First-principles data

one adsorbed Ir atom on a (110)-oriented Cu substrate compressed by 3% along both in-plane directions by transition-state theory on r2SCAN+rVV10 (remark: not checked against measurements; the adatom is metastable, as it's lower once it enters or rearranges the surface; the adatom is partly embedded, or the surface buckles under it; the prefactor is assumed, and may be tenfold off) → hopping rate per path in the easiest direction at 25 °C 5.3e+06 s⁻¹, hopping rate per path in the easiest direction at 100 °C 8.4e+07 s⁻¹, hopping rate per path in the easiest direction at 250 °C 2e+09 s⁻¹, hopping rate per path in the easiest direction at 400 °C 1.1e+10 s⁻¹